| crystal | symmetry | system | method | remark | result |
|---|---|---|---|---|---|
| Sc$_{3}$In$_{2}$Al | P4/mmm, #123 | - | r2SCAN+SOC | - | E$_{form}$ -0.53 eV/atom |
| LaZrPd2Sb2 | P-3m1 | - | r²SCAN | - | E$_{form}$ -1.02 eV/atom |
| InBAl$_{3}$Sb$_{5}$ | Imm2, #44 | - | r²SCAN | - | volume per atom 28.1 A^3/atom |
| HfZr$_{3}$C$_{4}$ | Cmmm, #65 | - | HSE06 | - | D(E) averaged from about 0.2 eV below to about 0.2 eV above E$_{F}$ 0.101 states/eV per atom |
| Heusler TiFe2Sn | Fm-3m | - | LDA | without LO-TO splitting | highest phonon wavenumber at q = 0 (without LO–TO splitting) 275 1/cm |
| NaLi$_{2}$P | R3m, #160 | - | RPA@r2SCAN | - | E$_{form}$ -0.66 eV/atom |
| Rb$_{3}$TaTeSePo$_{2}$ | Cm, #8 | - | r²SCAN | - | volume per atom 43.6 A^3/atom |
| Sc5Al3N8 | Pmmm | - | r²SCAN | - | conduction-band effective mass 0.28 m₀ |
| Ti2MoGa2 | C2/m | - | MS0 | - | E$_{form}$ -0.36 eV/atom |
| Pb$_{4}$F$_{4}$I$_{3}$Br | I4mm, #107 | - | DD-r2SCANH | - | calculated electronic band gap 3.37 eV |
| VSi | P2$_{1}$3, #198 | - | PBEsol+DMFT | - | highest long-lived on-site d-electron moment in the paramagnetic (PM) phase 0.174 μB; max. instantaneous d moment 1.870 μB; quasiparticle mass renormalization 1.251 |
| Cs$_{3}$Au$_{3}$P$_{2}$ | R$\bar{3}$m, #166 | - | PBEsol+D3 | - | calculated minimum vertical band gap 1.389 eV |
| NbPt$_{2}$S$_{6}$ | C2/m, #12 | - | HSE06 | doubtful: it includes the strain energy of another functional's geometry | E$_{form}$ -0.57 eV/atom |
| InAl$_{3}$AsPSb$_{2}$ | Cm, #8 | - | PET-MAD-S 1.6 (machine-learned potential) | - | K$_{0}$ 59 GPa |
| Mg$_{2}$CdP$_{2}$ | P3m1, #156 | at the lattice parameters of Mg$_{2}$ZnP$_{2}$ | TASK | - | calculated minimum vertical band gap 2.689 eV |
| Li$_{10}$N$_{3}$Br | P$\bar{6}$m2, #187 | - | GGA-PBEsol | - | volume per atom 12.8 A^3/atom |
| KGaSe$_{2}$ | I4/mcm, #140 | - | MS-PBEl | - | calculated minimum vertical band gap 2.720 eV |
| Mg$_{2}$NbN$_{3}$ | C2/c, #15 | - | rev-vdW-DF2 | doubtful: it includes the strain energy of another functional's geometry | E$_{form}$ -1.16 eV/atom |
| MgLa2SiO6 | I4/m | -2.4% biaxial strain in the (001) plane | r2SCAN+D3(BJ)-ATM | - | average high-frequency dielectric constant 4.381; static refractive index n(0) averaged over directions 2.093; Δn (n$_{e}$ − n$_{o}$) 0.047 |
| BaSr$_{2}$CaPt | P4/mmm, #123 | - | HSE12s | - | calculated electronic band gap 0.00 eV |
| IrCu3 | Pmmm | on the lattice of IrRh3 | r2SCAN+SOC | - | calculated electronic band gap 0.00 eV |
| GaBiTeSe | Cm | - | MACE-MPA-0 (machine-learned potential) | - | volume per atom 29.8 A^3/atom |
| Hg2Zn3Se2Te3 | R3m | - | PET-MAD-S 1.6 (machine-learned potential) | - | C44 17.80 GPa; Poisson's ratio (Hill) 0.313; polycrystalline longitudinal elastic wave velocity v$_{l}$ 3.342 km/s; v$_{t}$ (polycrystal) 1.744 km/s; Debye temperature Θ$_{D}$ from the average sound velocity 189.4 K |
| Ba$_{3}$NiO$_{4}$ | R$\bar{3}$c, #167 | - | GGA-PBEsol | - | largest on-site spin moment 1.231 μB |